DFT results

When ordered AlP₀.₆As₀.₄ (R3m, rhombohedral) is calculated with PBE (remark: doubtful: it includes the strain energy of another functional's geometry), the ΔHf is -0.56 eV/atom.